{"formula": "rock-salt zirconium(III) nitride", "case": "biaxially strained by -2% in the (001) plane", "xc": "CHGNet 0.3.0 (machine-learned potential)", "remark": "without LO-TO splitting", "ω_max(Γ) [cm⁻¹]": 313}
{"formula": "rock-salt LaP", "sg": "Fm-3m", "case": "at 2 GPa", "xc": "GGA-PBEsol", "Poisson's ratio ν_H in the Hill approximation": 0.264, "longitudinal sound velocity v_l (polycrystalline) [km s⁻¹]": 5.256, "isotropic aggregate V_S [km s⁻¹]": 2.977, "θ_D^el [K]": 332.5}
{"formula": "CsK2Bi", "sg": "Fm-3m", "xc": "PBE0@PBE", "theoretical lowest direct band-gap energy E_dir [eV]": 1.496}
{"formula": "lithium niobite (LiNbO₂)", "case": "at a pressure of 8 GPa", "xc": "optB86b-vdW", "theoretical E_g [eV]": 1.70}